Calculated properties

According to PBEsol, HfV2C3 (space group Immm) has a density of 8.757 g cm⁻³, an average nearest-neighbor distance of 2.109 Å, an a-axis length of 3.041 Å, a cell length b of 4.345 Å, a lattice constant c of 9.082 Å and a Hf–neighbour distance averaged over the 6 closest atoms of 2.205 Å.
At the HSE06+D3(BJ) level, a two-dimensional structure of trigonal GeSSe (space group P3m1, no. 156) (2-layer) (remark: doubtful: the step to a band edge, which was taken from another method's bands, may not hold here) shows a theoretical smallest direct gap of 1.186 eV.
According to HSE06@PBE, the (10-11) facet of epsilon-indium sulfide (8.2 Å thin film) has an E_vac − E_CBM of 5.2 eV.
According to r2SCAN, a neutral Sn antisite on the Ge site (SnGe) in rhombohedral Sn₂GeSi (space group R3m, no. 160) (28-atom supercell, referenced to the pure elements) (remark: doubtful: it includes the strain energy of another functional's geometry) has a formation energy of 0.0 eV.
At the GW (G₀W₀@PBE) level, tetragonal K₂TaNbO₆ (space group P4/mmm, no. 123) shows a theoretical band-gap energy of 2.8 eV. Experiment gives KTa0.5Nb0.5O3 (alloy) a band gap of 3.6 eV.
At the HSE06@PBE level, monoclinic TlBiF₄ (space group P2₁, no. 4) shows a theoretical widest gap in the density of states around EF of 4.771 eV and a theoretical ε(lowest unoccupied) − ε(highest occupied) of 4.771 eV.
According to GFN1-xTB (tight binding), a neutral S-on-Se antisite (site 3 of 6) in W3MoS2Se6 (space group P3m1) (36-atom cell) has a theoretical widest gap in the density of states around EF of 0.969 eV and a theoretical ε(lowest unoccupied) − ε(highest occupied) of 0.969 eV.
According to AM05+U, Mg substituting for Li in LiSr2CoN2 (space group P42/mnm) (1 in 4) (remark: doubtful: the moment doesn't fit the electron count, so bands are partly filled on this k-mesh) has a M_tot per cell of 7.845 μB and a largest atomic spin magnetic moment of 1.873 μB.
At the r2SCAN+rVV10 level, a two-dimensional structure of monoclinic ScSb₃Se₂Te₄ (space group Pm, no. 6) (1-layer-thick film) (remark: doubtful: it includes the strain energy of another functional's geometry) shows a formation energy of -0.5 eV per atom.
According to LDA, the (11-20) facet of trigonal Cd₃S₂Se (space group P-3m1, no. 164) (5.8 Å thin film) (remark: doubtful: it includes the strain energy of another functional's geometry) has a surface energy γ of 0.9 J m-2.
At the LDA level, a neutral B vacancy (next to 4 P) in B3P2As (space group I-4m2) (30-atom cell, from the pure elements) (remark: doubtful: it includes the strain energy of another functional's geometry) shows a formation energy of 4.0 eV.
According to PBE, the (0 1 0) facet of monoclinic Sc₂InAlN₄ (space group C2/m, no. 12) (6.4 Å thin film) has an average nearest-neighbor distance of 2.021 Å, a separation of the film's two opposite outermost atomic planes of 4.861 Å and a minimum interatomic distance of 1.906 Å.
At the LDA level, a neutral Ag monovacancy (VAg) in monoclinic AgCu₂Sn (space group P2₁/m, no. 11) (32-site supercell) shows a density of states within about 0.4 eV of the Fermi energy of 0.262 states/eV per atom.
According to PBE+D3(BJ), monoclinic MgP₂TiS₆ (space group C2, no. 5) (remark: not the ground state) has a formation energy of -0.8 eV per atom.
According to PET-OMat-S (machine-learned potential), a neutral N monovacancy (VN) (site 2 of 2) in orthorhombic Sc₂AlN₃ (space group Immm, no. 71) (30-atom supercell, referenced to the pure elements) has a formation energy of 3.5 eV.
According to PBEsol, the (11-20) facet of trigonal In₂GaP₃ (space group P3m1, no. 156) (6.1 Å thin film) has an average nearest-neighbor distance of 2.432 Å, a separation of the film's two opposite outermost atomic planes of 4.654 Å and a minimum interatomic distance of 2.315 Å.